DFT results

Task: estimate the r²SCAN+rVV10//rev-vdW-DF2 result for solid Zr(C13H14)(OMe)(Me) (C13H14 has SMILES CC(C)(c1ccc[cH-]1)c1ccc[cH-]1) (molecular solid, P21/c, 4 f.u. per primitive cell) (remark: the same calculation in rev-vdW-DF2 missed its lab check on differences between like compounds; melting and decomposition are ignored).
Answer: log10 of the 25 °C saturation vapor pressure in Pa -2.6, log10 of the 50 °C saturation vapor pressure in Pa -1.1, log10 of the 100 °C saturation vapor pressure in Pa 1.3, log10 of the 150 °C saturation vapor pressure in Pa 3.1 and sublimation temperature at 1 Torr vapor pressure 394 K